DFT results

crystal  case  functional  remark  mean d_N-Ga at the adsorbate-surface interface [Å]  mean Q_Bader of a molecule's largest adsorbed fragment [e]  change in the surface-normal dipole moment per cell compared with the uninhibited surface, positive if its positive end is on the vacuum side [e Å]
GaN(0001) fully covered by OH and H₂O in a 3:1 ratio, one per top Ga site  inhibitor layer of aniline (bound by aniline + OH* → C6H6N* + H2O), 1.05 nm² cell, 1.0 molecules per nm²  r2SCAN+rVV10  sensitive to the site; some protons have moved; the slab has a lower form; this layer may not form  2.07  0.14  0.13